| Formula | Space group | Case | Theory | Remark | Result |
|---|---|---|---|---|---|
| AlCdCuS3 | Cm | (0 1 0) surface plane, 7.6 Å thick film | HISS | - | calculated energy band gap 3.3 eV |
| Si4CGe3 | Pmm2 | P_Si defect (site 8 of 8), with 12.5% phosphorus | MVS | - | density of states within about 0.4 eV of the Fermi energy 0.083 states/eV per atom |
| CuAl2-type iron digermanide | - | Pt_Fe defect, 1 out of 8 | BLYP | - | density of states within about 0.4 eV of the Fermi energy 0.535 states/eV per atom; spin polarization ratio near the Fermi energy -19.91 %; total magnetic moment per cell 7.935 μB; maximum local spin moment 1.635 μB |
| ScInSnF6 | P3 | sheet, 2 layers | HSE12s | - | calculated minimum vertical band gap 3.146 eV |
| Ba4O3 | P-43m | - | MACE-MPA-0 (machine-learned potential) | - | E_f -2.1 eV/atom |
| famatinite-type In0.25Ga0.75N | - | V_N (q = 0) defect, 32-atom supercell, referenced to the pure elements | GGA-PBEsol | - | defect formation energy 2.8 eV |
| AlAgY | P31m | - | GGA-PBEsol | - | density of states within about 0.4 eV of the Fermi energy 0.592 states/eV per atom |
| potassium hexabromoiridate(IV) | Fm-3m | K_i (q = 0) defect, 36-atom supercell | r²SCAN+SOC | - | density of states within about 0.4 eV of the Fermi energy 0.371 states/eV per atom |
| Al2Pt4LaMg | R-3m | (11-20) surface plane, 6.4 Å thick film | r²SCAN+rVV10 | - | surface formation energy 1.6 J/m² |
| Sn2GeSi | P-3m1 | (10-10) surface, 11.0 Å film, hydrogen-capped | HSE | - | calculated energy band gap 0.0 eV |
| ordered CuIn1.5Ga1.5P2S2 | I222 | - | GGA-PBEsol | - | mean atomic volume 21 Å3/atom |
| Ga5As3Te3 | Pmm2 | - | r²SCAN | - | density of states within about 0.4 eV of the Fermi energy 0.041 states/eV per atom |
| Ni2PtZr2 | P4/mbm | (1 0 0) surface plane, 6.9 Å thick film | GGA-PBEsol | - | vacuum work function 3.6 eV |
| ordered Mg0.25Cd0.75Se0.5Te0.5 | P3m1 | Te_i (q = 0) defect, 48-atom supercell, referenced to the pure elements | r²SCAN | - | defect formation energy 1.4 eV |
| MgZn5SSe5 | Cm | Sb substituting for Zn (site 1 of 5), 1 in 15 | vdW-DF2 | - | total magnetic moment per cell 0.984 μB; maximum local spin moment 0.267 μB |
| Co2GdB2 | I4/mmm | (1 0 1) surface plane, 9.9 Å thick film | PBEsol+U | - | vacuum work function 4.9 eV |
| Sc2SbBi | Pbcm | (0 1 0) surface plane, 10.8 Å thick film | GGA-PBEsol | - | vacuum work function 4.6 eV |
| CuSrSF | P4/nmm | As_S defect, 1 out of 8 | HSE | doubtful | total magnetic moment per cell 1 μB |
| CsRbTlSb | Imm2 | (010) surface, 9.3 Å film | r²SCAN+SOC | - | IP 2.0 eV |
| CoAl2Si2 | C2/m | - | HSE | doubtful: it includes the strain energy of another functional's geometry | E_f -0.2 eV/atom |
| ordered In0.625Ga0.375Te0.125Se0.875 | P3m1 | Te_Ga (q = 0) defect (site 2 of 3), 48-atom supercell, referenced to the pure elements | HSE06+D3(BJ) | doubtful: it includes the strain energy of another functional's geometry | defect formation energy 2.6 eV |
| HfTiBr6 | P-31m | - | DFT-LDA | doubtful: it includes the strain energy of another functional's geometry | E_f -1.6 eV/atom |
| Ga3CuAu4La2 | P-4m2 | - | r²SCAN | - | density of states within about 0.4 eV of the Fermi energy 0.518 states/eV per atom |
| Ta2Nb4CN5 | P-6m2 | P substituting for N (site 1 of 3), 1 in 20 | GGA-PBEsol | - | density of states within about 0.4 eV of the Fermi energy 0.304 states/eV per atom |